DFT results

Task: estimate the RPBE result for the rearranged defect that replaces one Al with N in Al3Ni (space group #62) (remark: not checked against measurements).
Answer: formation energy relative to that of interstitial N next to a vacancy of Al, vacancy on the 8d Al site -0.65 eV